Computed values

| formula | symmetry | theory | result | measured |
|---|---|---|---|---|
| PdRe2O8 | C2221 | rev-vdW-DF2 | ρ_calc 5.79 g/cm³; energy relative to competing phases 34 meV atom⁻¹ | - |
| Sr3Cu4O8 | Ibam, no. 72 | r2SCAN+U | ρ_calc 5.21 g/cm³; energy relative to competing phases -17 meV atom⁻¹ | - |
| Ca2PtInGaAs3 | P3m1, no. 156 | r2SCAN+rVV10 | ρ_calc 6.16 g/cm³; energy relative to competing phases 165 meV atom⁻¹; cohesive energy of the solid 3.96 eV/atom; DOS at the Fermi level 0.28 per eV per atom | - |
| TlNO3-III | - | DFT-r2SCAN | ρ_calc 5.85 g/cm³; energy relative to competing phases 5 meV atom⁻¹; cohesive energy of the solid 3.64 eV/atom | density = 5.5 g/cm³ |
| LuCu2ScO4 | P-3m1 | r2SCAN+U | ρ_calc 6.26 g/cm³; energy relative to competing phases 33 meV atom⁻¹ | - |
| LiGa2AlTe3 | P2/c, no. 13 | r2SCAN+rVV10 | ρ_calc 4.59 g/cm³; energy relative to competing phases 33 meV atom⁻¹; cohesive energy of the solid 3.26 eV/atom | - |
| MgSi7C7 | P3m1, no. 156 | DFT-PBEsol | ρ_calc 3.14 g/cm³; energy relative to competing phases 38 meV atom⁻¹ | - |
| RhSn | P6/mmm, no. 191 | DFT-r2SCAN | ρ_calc 9.49 g/cm³; energy relative to competing phases 18 meV atom⁻¹; cohesive energy of the solid 4.82 eV/atom; DOS at the Fermi level 0.27 per eV per atom | - |
| Pd2TiO6 | Pnnm | r2SCAN+U | ρ_calc 6.24 g/cm³ | - |
| Ba3Al2TiO4(BO3)2F2 | Amm2 | DFT-r2SCAN | ρ_calc 4.96 g/cm³; energy relative to competing phases 65 meV atom⁻¹; cohesive energy of the solid 6.29 eV/atom | - |
| Cu3CoRh2O6 | C2/m, no. 12 | r2SCAN+U | ρ_calc 6.87 g/cm³; energy relative to competing phases 12 meV atom⁻¹ | - |
| Cs6K4Pd3Pt2C10 | C2/m | DFT-r2SCAN | ρ_calc 4.36 g/cm³; energy relative to competing phases 10 meV atom⁻¹ | - |
| Sc3SiN | Pm-3m, no. 221 | DFT-r2SCAN | ρ_calc 3.62 g/cm³; energy relative to competing phases 82 meV atom⁻¹; cohesive energy of the solid 5.53 eV/atom; DOS at the Fermi level 0.54 per eV per atom | - |
| CsLiZn2Te3 | P42/mmc, no. 131 | r2SCAN+rVV10 | ρ_calc 4.95 g/cm³; energy relative to competing phases 78 meV atom⁻¹; cohesive energy of the solid 2.72 eV/atom | - |
| BiPtO | P4/nmm, no. 129 | DFT-r2SCAN | ρ_calc 12.78 g/cm³; energy relative to competing phases 257 meV atom⁻¹; cohesive energy of the solid 4.12 eV/atom; DOS at the Fermi level 0.39 per eV per atom | - |
| CsCu2Se2 | I4/mmm, no. 139 | DFT-r2SCAN | ρ_calc 5.77 g/cm³; energy relative to competing phases -18 meV atom⁻¹; cohesive energy of the solid 3.36 eV/atom; DOS at the Fermi level 0.52 per eV per atom | - |
| KLaAl4Si4 | P-3m1, no. 164 | DFT-r2SCAN | ρ_calc 2.87 g/cm³; energy relative to competing phases 2 meV atom⁻¹; cohesive energy of the solid 4.07 eV/atom; DOS at the Fermi level 0.19 per eV per atom | - |
| Bi3Ni2TaO9 | P21/c, no. 14 | r2SCAN+U | ρ_calc 9.51 g/cm³ | - |
| FeThTe | F-43m | DFT-r2SCAN | ρ_calc 10.10 g/cm³; energy relative to competing phases 480 meV atom⁻¹; cohesive energy of the solid 4.64 eV/atom | - |
| MoFeGe | F-43m, no. 216 | r2SCAN+rVV10 | ρ_calc 8.64 g/cm³; energy relative to competing phases 81 meV atom⁻¹; cohesive energy of the solid 5.05 eV/atom; DOS at the Fermi level 0.02 per eV per atom | - |
| BS | P2/m, no. 10 | DFT-r2SCAN | ρ_calc 2.61 g/cm³; cohesive energy of the solid 4.98 eV/atom | - |
| TaIr | Cmcm, no. 63 | DFT-r2SCAN | ρ_calc 18.88 g/cm³; energy relative to competing phases -2 meV atom⁻¹; cohesive energy of the solid 8.19 eV/atom; DOS at the Fermi level 0.52 per eV per atom | - |
| MoAs2Te2 | P3m1, no. 156 | r2SCAN+rVV10 | ρ_calc 6.44 g/cm³; energy relative to competing phases 9 meV atom⁻¹; cohesive energy of the solid 3.60 eV/atom | - |
| delafossite CuFeO2 | R-3m | r2SCAN+rVV10 | ρ_calc 5.62 g/cm³; energy relative to competing phases 43 meV atom⁻¹; cohesive energy of the solid 4.92 eV/atom | density = 5.41 g/cm³ (delafossite, natural mineral) |